BH2 adsorbed on Rh(111) precovered with 1.9 acac per nm², 1.57 nm² cell, acac: acetylacetonate
functional: optB88-vdW//rev-vdW-DF2
remark: the same calculation in rev-vdW-DF2 missed its lab check on clean surfaces
formation energy referenced to gas-phase BH₃ and H₂: -2.06 eV

Hf(CH3O)(MeCp)2 adsorbed on Si-terminated HfSi(210) (axes b < c < a)
functional: optB88-vdW//rev-vdW-DF2
remark: the same calculation in rev-vdW-DF2 missed its lab check
formation energy referenced to solid Hf and gas-phase CH₄, H₂O and H₂: 8.29 eV